DFT results

PBEsol + Landauer transport predicts that the fcc Rh Σ9 (221)[1-10] symmetrical tilt grain boundary containing Sn (substituting for Rh, 1.15 solute atoms per nm²) (remark: the same calculation in r2SCAN missed its lab check on pure metals' clean boundaries; may not be converged) has a solute-induced increase in specific grain boundary resistance of 0.054 fΩ m², an areal resistance of 0.461 fΩ m², an average reflection probability R of 50.9 % and an area-normalised Landauer conductance, G/A of 1.103 ×10¹⁵ S/m². r2SCAN+rVV10 gives the planar-constrained layered hexagonal phase of AlN with 4.17% of the cations replaced by Si and 4.17% of the anions by C (stress-free, one quasi-random Al46Si2C2N46 cell) (remark: the same calculation in HSE06 missed its lab check) a calculated energy band gap (counting any defect levels) of 3.78 eV. LAK on r2SCAN geometries gives anatase TiO2 (I41/amd) with Sb on 3.12% of the Ti sites (9.1×10²⁰ cm⁻³) (periodic array of neutral dopants, at the undoped r2SCAN lattice, no spin-orbit coupling) (remark: not checked against measurements) a number of delocalised electrons contributed per dopant of 1. HSE06 + one-dimensional multiphonon theory predicts that Zr on Ga's site next to a vacancy of Ga in β-Ga2O3 (C2/m) (on the Ga site with 4 O neighbours at a mean 1.84 Å and the Ga site with 4 O neighbours at a mean 1.84 Å, net spin 2 μB at charge +2 and 1 μB at charge +1) (remark: the same atoms are lower as another defect; one charge is never the lowest (negative U); the pair isn't bound at some charges; the carrier changes its orbital on the way; one vibration describes it poorly; from an extrapolated curve; other routes probably dominate; such values missed their lab check badly, and real capture can be far faster) has a direct multiphonon electron capture cross-section at 300 K, charge state +2 of 6e-17 cm², a direct multiphonon electron capture cross-section at 150 K, charge state +2 of 6.2e-17 cm², a direct multiphonon electron capture cross-section at 450 K, charge state +2 of 5.5e-17 cm², a C_n (300 K, direct multiphonon capture, defect charge q = +2 before capture) of 1.4e-09 cm³/s and a thermal activation energy of σ_n near 300 K, electron capture at q = +2 of 0.00 eV. r2SCAN+rVV10 predicts that Li-Hf co-doped wurtzite AlN with 8.33% Li and 16.7% Hf on the cation sites (stress-free, one quasi-random Al36Hf8Li4N48 cell, lowest unconstrained path found for polarization reversal in 48 formula units) (remark: not checked against measurements) has an energy barrier for polarization reversal of 67.4 meV per formula unit. HSE06 ΔSCF on r2SCAN+rVV10 geometries predicts that a C atom (in a molecule with no bond to the surface; bonded to 3 H and C) of intact adsorbed butanal on hydroxylated alpha-phase Al2O3 (0001) with 15.3 × 10¹⁴ bridging OH groups per cm² (coverage 0.73 per nm²) (remark: not checked against measurements) has a core-level C 1s binding-energy shift (relative to C bonded to 3 H and C in gaseous butanal) of -0.97 eV. HSE06 on r2SCAN geometries gives an O atom (bonded to 2 Ga and 1 Zn; 3.54 Å from the defect) at interstitial H (charge -1; as H on metal; nearest metals In at 1.9 Å, Ga at 1.9 Å, Zn at 2.6 Å, Ga at 2.8 Å and Zn at 3.1 Å) in amorphous In-Ga-Zn oxide (In:Ga:Zn = 1:4:1) (remark: such values missed their lab check; a learned potential made the glass; usually not the lowest form at this charge; includes a lasting rearrangement of the glass) a C_Q(¹⁷O) of 3.82 MHz. HSE06 on r2SCAN geometries gives an O atom (bonded to 3 Ga at 1.83 to 1.92 Å) in amorphous 1:3:2 indium-gallium-zinc oxide (defect-free, quenched sample 8) (remark: such values missed their lab check; a learned potential made the glass) a C_Q(¹⁷O) of 6.69 MHz. r2SCAN meta-GGA predicts that Al on Ga's site next to a vacancy of N in wurtzite GaN (P63mc) (net spin 1 μB at charge +2 and 0 μB at charge +1) (remark: one charge is never the lowest (negative U); the pair isn't bound at some charges; one charge would lose its carrier to a band) has a mass-weighted displacement ΔQ between charge states +2 and +1 of 3.21 amu^½ Å and a largest atomic displacement between the +2 and +1 charge states of 0.20 Å. DFT (PBEsol) gives the band of the bend of OH bonded to Si (the highest in wavenumber of 3 such; one mode per cell) at the reacting site before the step Mg-O-H* + HfCl4 → Mg-O-HfCl3* + HCl (earlier: MgCp2 binds at O-H and loses Cp as CpH, then H2O replaces the grafted group's Cp with OH, releasing CpH) on α-cristobalite SiO2(101) surface with 4.9 single silanol groups per nm² (1.6 nm² cell) (remark: not checked against measurements; other bonds also changed, which the equation doesn't show; rough, from few k-points) an IR intensity per cell summed over both in-plane directions of 48 km/mol. ωB97M-V/SMD//B3LYP-D4 with no outer waters gives [Zr(C2H3O2)2(H2O)4]2+ (solvent: water) (dodecahedral, singlet, ligand bound by 4 carboxyl O; ligand, in any protonation state: acetate) a partial charge on Zr from IAO population analysis of 1.86 e, a mean intrinsic atomic orbital charge per acetate ligand of -0.42 e, an average IAO charge per water ligand of 0.25 e and a max q_IAO(H) of 0.457 e. harmonic transition-state theory on rev-vdW-DF2 gives the elementary step CH2C(CH)NH2* → CH2C(CH)NH* + H* on the Al/Cu-terminated θ-CuAl2(101) surface (remark: this method missed its lab check on barriers; a pose that displaces a surface atom is lower) a log10 of the site-normalized backward rate constant in s⁻¹ at unit coverages, 300 °C of 2.0.